crystal  symmetry  system  method  remark  result
MoSnS₂Te₂  Imm2, no. 44  -  PBEsol  -  DOS near EF (about ±0.4 eV) 0.520 states/eV per atom
MgCd₂Mn₃Te₆  P4/mmm, no. 123  at 1 gigapascals  LDA  -  DOS near EF (about ±0.4 eV) 0.434 states/eV per atom; spin polarization P close to the Fermi level -16.20 %; largest on-site spin moment 4.425 μ_B
ScB₇P₈  Pmm2, no. 25  -  r²SCAN+rVV10  -  DOS near EF (about ±0.4 eV) 0.117 states/eV per atom
SnGeSe₄  P2₁/c, no. 14  uniaxial strain ∥ [010]: +1.6%, transverse dimensions constant  PW91  doubtful  DOS near EF (about ±0.4 eV) 0.200 states/eV per atom
NbWS₄  P3̄m1, no. 164  (0001)-plane biaxial strain: -0.75%  PBE+D3(BJ)  doubtful  DOS near EF (about ±0.4 eV) 0.349 states/eV per atom
MnNiO₂  P3m1, no. 156  -  AM05  -  DOS near EF (about ±0.4 eV) 0.842 states/eV per atom; spin polarization P close to the Fermi level -21.30 %; largest on-site spin moment 4.295 μ_B
Ruddlesden-Popper Sr₃Mo₂O₇  I4/mmm, no. 139  (001)-plane biaxial strain: -2%  PBE  -  DOS near EF (about ±0.4 eV) 0.378 states/eV per atom; ⟨σ∥⟩ (tension positive) -6.303 GPa
MgCdMnO₃  P3m1, no. 156  same cell size and shape as MgCdZnO₃  PBEsol  -  DOS near EF (about ±0.4 eV) 0.116 states/eV per atom; spin polarization P close to the Fermi level 46.32 %; largest on-site spin moment 4.303 μ_B